Formula  Symmetry  Case  Functional  Remark  Result  experimental value
Sr2SiTe2S2  P21/m  -  r2SCAN+rVV10  -  degree of elongation of the equilibrium particle shape 1.03; particle flatness (Wulff model) 1.268; Wulff area fraction of the main facet family 36 %; area-averaged γ of the equilibrium crystal shape (ECS) 0.41 J/m²; formation energy of a 5 nm nanoparticle -1.432 eV atom⁻¹; ECS sphericity 0.87  -
Sr3(BO3)2  C2/m, No. 12  -  r2SCAN  -  bulk elastic modulus 89 GPa  -
Sc2S3  Fddd, No. 70  Pd at the Sc position (PdSc)  the study of a defect (r2SCAN, against HSE06's band edges)  -  defect formation energy for a midgap Fermi level, minimized over the allowed atomic chemical potentials 1.10 eV  -
GaVF6  R-3, No. 148  -  HSEsol  -  magnetic moment 0.25 μB/atom  -
Heusler Co2NbAl  Fm-3m  element: Co, temperature: 1400, vacancies: 2  PET-OMat, by classical dynamics  an upper limit  log₁₀ D*(Co) (value or upper bound, 1400 K, 2% Co vacancies, uMLIP MD) -8.38 cm²/s  -
TiNb4C4  I4/m  -  PBEsol  -  ΔHf -0.71 eV atom⁻¹  -
ordered Zr0.5Ti0.5N  R-3m, No. 166  Cu at infinite dilution  r2SCAN  -  Cu solution energy E_sol 0.93 eV; solution enthalpy ΔH_sol of Cu at the solid solubility limit 0.93 eV; lattice volume change per dissolved copper atom -3.3 Å3; heat of solution at saturation minus that from the element 0.00 eV  -
NiPdAs  P-62m  -  r2SCAN  -  D_calc 9.64 g/cc; energy relative to competing phases 27 meV per atom; cohesive energy per atom 4.18 eV atom⁻¹; N(EF) 0.62 per eV per atom  NiPdAs (majakite): density 10.42 g/cm³ (X-ray density)
HfTi2N2  Immm  -  r2SCAN  -  average volume per atom 12.3 Å^3/atom  -
LaZrPd6  P4/mmm, No. 123  (112) slab  r2SCAN  -  E_surf 1.49 J/m²  -
Mg2Ag5Sn  P4/mmm, No. 123  (112) slab  r2SCAN  on (112), next to Ag and Mg  DFT-r2SCAN energy of side-by-side H2O dissociation products -0.62 eV  -
LiAlCl4  P-42c  -  r2SCAN  -  ΔHf -1.91 eV atom⁻¹  -
KIO4  I41/a, No. 88  -  r2SCAN  -  calculated Eg 3.14 eV  -
CeCuPN  P4/nmm  -  r2SCAN  -  degree of elongation of the equilibrium particle shape 1; particle flatness (Wulff model) 1.18; Wulff area fraction of the main facet family 66 %; area-averaged γ of the equilibrium crystal shape (ECS) 0.90 J/m²; formation energy of a 5 nm nanoparticle -0.932 eV atom⁻¹; ECS sphericity 0.92  -
Li6Mn2O7  C2/c, No. 15  -  r2SCAN+U  -  D_calc 3.46 g/cc; energy relative to competing phases 54 meV per atom  -
AlSb3O6  Cmc21  -  DD-RSH-CAM  -  calculated DD-RSH-CAM band gap 4.92 eV  -
Bi2Pt2O7  Fd-3m  -  r2SCAN  -  D_calc 10.79 g/cc; energy relative to competing phases 11 meV per atom; cohesive energy per atom 4.23 eV atom⁻¹  -
pyrochlore Lu2V2O7  -  -  r2SCAN  -  ΔHf -3.21 eV atom⁻¹  -
RbAu3Ge2  Pmmn  -  r2SCAN  -  shear modulus μ 15 GPa; Young's modulus E 41 GPa  -
BaYCuTe3  Cmcm, No. 63  (130) slab  r2SCAN  -  E_surf 0.35 J/m²  -
zinc-blende AlAs  F-43m, No. 216  -  DD-RSH-CAM with spin-orbit coupling  -  calculated Eg 2.15 eV  band gap 2.15 eV (zincblende, 300 K, indirect, excitonic gap, photoluminescence)
ordered Hf0.5Zr0.5  P-6m2, No. 187  (10-11) slab  r2SCAN  -  ΔE_ads of undissociated H2O at the r²SCAN level -0.98 eV  -
K2Ca(SeO3)2  R-3m  (0001) surface  r2SCAN+rVV10  -  E_surf 0.36 J/m²  -
Hf5Se  C2/m  -  r2SCAN  -  D_calc 12.82 g/cc; energy relative to competing phases 264 meV per atom; cohesive energy per atom 5.93 eV atom⁻¹; N(EF) 0.86 per eV per atom  -
pyrochlore Cd2Ta2O7  -  -  derived from HSE06, and from the study of doping limits (r2SCAN, against HSE06's band edges)  -  width of the Fermi-level window between the doping limits 2.35 eV  -
In3Al8BiSb12  P1, No. 1  (100) slab  r2SCAN  -  E_surf 0.46 J/m²  -
L21 Ru2TaGa  -  (110) slab  r2SCAN+rVV10  -  work function 4.65 eV  -
Zn2TaN3  Cmc21  -  r2SCAN  -  calculated direct gap Eg^dir 2.73 eV  -
BaIn6  P4/nbm, No. 125  -  r2SCAN  -  average volume per atom 29.9 Å^3/atom  -
Zr4Nb3N8  P-1, No. 2  (-212) slab  r2SCAN  -  E_surf 1.38 J/m²  -
Cd16Zn8TeSe16S7  Pm, No. 6  -  HSEsol  -  magnetic moment 0.00 μB/atom  -
Sc4C3  Pm-3m, No. 221  (100) slab  r2SCAN+rVV10  -  E_surf 1.40 J/m²  -